## hexagonal WN<sub>2</sub> (space group P-6m2), biaxial ε<sub>∥</sub> = -2.4%, (10-10) plane
hybrid DFT (HSE06) results
theoretical band gap: 1.5 eV

## monoclinic CuTe<sub>2</sub>S (space group Cm)
r2SCAN+SOC results
volume: 25 Å³ per atom

## orthorhombic ZrNbGe<sub>2</sub>O<sub>8</sub> (space group Immm), at 5 gigapascals
DFT (r2SCAN) results
volume: 11 Å³ per atom

## orthorhombic La<sub>2</sub>RuPd (space group Amm2)
PET-OMat-S (machine-learned potential) results
lowest optical phonon at the zone centre (negative if imaginary): 73.89 cm⁻¹

## 2H-AgAlO<sub>2</sub>
DFT (r2SCAN) results
lowest optical phonon at the zone centre (negative if imaginary): 47.42 cm⁻¹
mean lattice thermal conductivity at 300 K: 44.01 W/(m K)
lattice thermal conductivity across the c axis at 300 K: 47.30 W/(m K)
lattice thermal conductivity along the c axis at 300 K: 37.43 W/(m K)
mean lattice thermal conductivity at 300 K with a single isotope of each element: 44.59 W/(m K)

## orthorhombic ordered KCuSe<sub>0.25</sub>S<sub>0.75</sub> (space group Imm2), biaxial ε<sub>∥</sub> = -2.4%, (010) plane
N12 results
theoretical band gap: 0.6 eV

## K2TaNbO6 (space group Imm2), +1% biaxial strain in the (010) plane
hybrid DFT (HSE06) results
theoretical band gap: 3.6 eV
observed: unstrained KTa0.5Nb0.5O3 (alloy): band gap = 3.6 eV

## tetragonal LiLu<sub>2</sub>AuO<sub>2</sub>Te<sub>2</sub> (space group P-4m2)
MACE-MPA-0 (machine-learned potential) results
elastic constant C44: 7.54 GPa
Poisson's ratio (Hill average): 0.355
longitudinal speed of sound in a polycrystal: 3.081 km/s
transverse speed of sound in a polycrystal: 1.462 km/s
elastic Debye temperature: 182.1 K

## Hf2SnVO8 (space group Cmm2)
PET-OMat-S (machine-learned potential) results
remark: without LO-TO splitting
top optical phonon: 764 cm⁻¹

## cubic BeO<sub>2</sub> (space group Pa-3)
DFT (LDA) results
remark: without LO-TO splitting
top optical phonon: 964 cm⁻¹

## cubic Sr<sub>2</sub>AuP (space group Fm-3m)
PET-MAD-S 1.6 (machine-learned potential) results
volume: 26 Å³ per atom

## TaRhAu2 (space group P4/mmm)
DFT (LDA) results
density of states within about 0.2 eV of the Fermi level: 1.212 states/eV per atom
mean Fermi velocity: 2.563 10⁵ m/s